First-principles data

| formula | case | theory | remark | impurity segregation energy with respect to a substitutional lattice site in bulk RhAl (negative if bound) [eV] |
|---|---|---|---|---|
| substitutional P on the Al site at the Σ3 (111)[1-10] symmetric tilt grain boundary of CsCl-type RhAl | replacing Al at the most compressed boundary site, coverage of one solute atom per 0.61 nm² | r2SCAN meta-GGA | not checked against measurements | -0.39 |